- trimolybdenum silicide [Pm-3n, No. 223], suspended (100)-oriented film, 0.92 nm in thickness,, slab of 7 atomic layers ending in molybdenum/silicon planes on both sides: r²SCAN relaxed interlayer spacing d_1,2 (layers numbered from the top) 0.887 Å, relaxed interlayer spacing d_2,3 (layers numbered from the top) 1.432 Å, relaxed interlayer spacing d_3,4 (layers numbered from the top) 1.188 Å